DFT results

| Formula | Symmetry | Case | observed | Method | Refractive index at 589 nm with excitons |
|---|---|---|---|---|---|
| calcium aluminum oxide (CaAl₂O₄) | P2₁/m, no. 11 | biaxially strained by +0.8% in the (001) plane | unstrained CaAl2O4 (P21/c): refractive index 1.643 (at 589 nm) | HSE06+BSE | 1.844 |
| fluorite CdF₂ | - | - | refractive index 1.56 (at 589 nm, 298 K) | HSE06+BSE | 1.701 |
| BaSrScAsO₆ | F-43m, no. 216 | - | - | G0W0+BSE | 2.085 |
| rubidium scandium oxide (RbScO₂) | P6₃/mmc, no. 194 | P = 6 GPa | - | G0W0+BSE | 2.026 |
| lanthanum aluminum lutetium oxide (LaAl₂LuO₆) | P3m1, no. 156 | - | - | HSE06+BSE | 2.032 |
| Rb2CaCl2I2 | I4/mmm | at 3 GPa | - | HSE06+BSE | 1.954 |
| InSCl | R3m | - | - | HSE06+BSE | 2.366 |
| calcium gallium oxide (CaGa₂O₄) | P2₁/m, no. 11 | - | CaGa2O4 (phase not stated): refractive index 1.751 (at 589 nm, least principal value) | HSE06+BSE | 1.952 |
| 4H-ZnS | P63mc | -2.4% uniaxial strain along [11-20] | unstrained ZnS (phase not stated): refractive index 2.35 (at 589 nm, 293 K) | HSE06+BSE | 2.562 |
| β-GaN | - | - | refractive index 2.5 (zincblende, at 413 nm) | HSE06+BSE | 2.549 |
| indium gallium oxide (InGaO₃) | R3c, no. 161 | biaxially strained by +1.5% in the (0001) plane | - | HSE06+BSE | 2.143 |
| Sr₂InO₃H | I4mm, no. 107 | - | - | HSE06+BSE | 2.149 |
| magnesium zinc oxide (MgZn₃O₄) | Cmmm, no. 65 | uniaxial strain ε = -2.4% along [100] | - | HSE06+BSE | 2.082 |
| indium gallium fluoride (In₂GaF₅) | I4mm, no. 107 | uniaxial strain ε = +1% along [110] | - | G0W0+BSE | 1.897 |
| BN | F-43m, no. 216 | biaxially strained by +0.5% in the (111) plane | unstrained BN (zincblende, F-43m): refractive index 2.117 (nominally at 540-590 nm) | HSE06+BSE | 2.253 |
| beryllium zinc oxide (BeZnO₂) | I-42d, no. 122 | biaxially strained by +1.5% in the (100) plane | - | HSE06+BSE | 1.965 |
| CuPN₂ | I-42d, no. 122 | uniaxial strain ε = -2.4% along [001] | - | HSE06+BSE | 2.427 |
| FrKBr2 | R-3m | - | - | HSE06+BSE | 1.826 |
| Sr₂ZnO₂Br₂ | C2/m, no. 12 | biaxially strained by +1% in the (100) plane | - | HSE06+BSE | 2.049 |
| aluminum indium tin oxide (AlIn₃SnO₈) | Cm, no. 8 | - | - | HSE06+BSE | 1.974 |
| CdAlSiN3 | P21 | -1.5% biaxial strain in the (100) plane | - | HSE06+BSE | 2.275 |
| gallium sulfide (GaS) | Pnnm, no. 58 | - | GaS (P63/mmc): refractive index 2.715 (at 633 nm) | HSE06+BSE | 3.215 |
| magnesium zinc oxide (MgZnO₂) | P-6m2, no. 187 | P = 2 GPa | - | HSE06+BSE | 1.980 |
| BaSrF₂Br₂ | P4mm, no. 99 | - | - | HSE06+BSE | 1.938 |